Computed values

- Cs2PtI6 [Fm-3m]: r2SCAN+rVV10 bulk modulus 15 GPa, shear elastic modulus 8 GPa, Young's modulus 20 GPa
- Na3Mn4O8 [C2/m, no. 12]: DFT (PBE) ΔHf -1.66 eV/atom
- Rb2ReBr6 [P-3m1, no. 164]: r2SCAN+rVV10 magnetic moment 0.00 μB per atom
- KCa2In [Fm-3m]: DFT (r2SCAN) D_calc 2.90 g/cc, signed distance to the hull of all other phases (positive above) 130 meV atom⁻¹, cohesive energy 2.07 eV/atom
- Mg3Al3N5 [R3m]: hybrid DFT (HSE06) calculated bandgap 3.39 eV
- γ-tellurium(IV) oxide: DD-r2SCANH with spin-orbit coupling DD-r²SCANH direct–fundamental gap difference Eg,dir − Eg 0.22 eV
- Sb2O3 (diantimony trioxide) [C2/m, no. 12]: r2SCAN+rVV10 D_calc 5.59 g/cc, signed distance to the hull of all other phases (positive above) 36 meV atom⁻¹, cohesive energy 4.24 eV/atom [experimental value: Sb2O3 (orthorhombic (valentinite), Pccn): density 5.67 g/cm³ (298 K); Sb2O3 (phase not stated): cohesive energy 4.0547 eV per atom (0 K)]
- Li2CdAl2Te5 [Cm, no. 8]: HSEsol volume 30.0 Å³/atom
- layered lithium iron dioxide [R-3m, no. 166], double counting: following, kelvin: 600: PBEsol+DMFT at 600 K percentage of magnetic-ion-derived states at the poorer edge of the DMFT gap Eg, reported as 0 if Eg is zero or set by a wide band 42 %
- Li5InO4 [C2/m]: DFT (r2SCAN) ΔHf -1.96 eV/atom
- MgF2·5H2O [C2/c]: r2SCAN+D3 D_calc 1.62 g/cc, signed distance to the hull of all other phases (positive above) 32 meV atom⁻¹
- Li2PdO2 [Immm, no. 71]: r2SCAN+rVV10 D_calc 4.97 g/cc, signed distance to the hull of all other phases (positive above) -22 meV atom⁻¹, cohesive energy 4.19 eV/atom [experimental value: density 4.85 g/cm³ (Li2CuO2 type, single crystal, X-ray density, single-crystal X-ray diffraction)]
- K2S3O10 [C2]: DFT (r2SCAN) magnetic moment 0.00 μB per atom
- NaMo2O2(PO4)(P2O7) [P-1, no. 2]: r2SCAN+U transport spin polarization for the optimal current direction 0.0 %, maximum altermagnetic splitting ΔE_max 0.00 eV, mean altermagnetic band splitting 0.000 eV
- SrMnIrO6 [P-31c, no. 163]: DFT (r2SCAN) calculated bandgap 0.58 eV
- SrY2Sc2O7 [I4/mmm, no. 139]: DFT (r2SCAN) ΔHf -3.62 eV/atom
- TlLuF4 [P3121, no. 152]: hybrid DFT (HSE06) ΔHf -3.42 eV/atom
- Ba2CrF6 [Pmmm, no. 47]: r2SCAN+U calculated min. direct gap 3.00 eV
- LiAuI4 [P21/c]: rev-vdW-DF2 D_calc 5.97 g/cc
- BaSi5PN9 [Cm, no. 8]: DFT (r2SCAN) D_calc 3.84 g/cc, signed distance to the hull of all other phases (positive above) 27 meV atom⁻¹, cohesive energy 5.73 eV/atom
- Zn2AsI [I-42d, no. 122]: r2SCAN+rVV10 ΔHf -0.38 eV/atom
- Th3Pt3Bi4 [I-43d, no. 220], start: r²SCAN: GW (G0W0@r2SCAN) calculated bandgap 0.99 eV
- PrHBr2 [P63/mmc, no. 194]: DFT (PBE) ΔHf -1.54 eV/atom
- MgSiO2(OH)2 [P21/c, no. 14]: r2SCAN+rVV10 ΔHf -2.24 eV/atom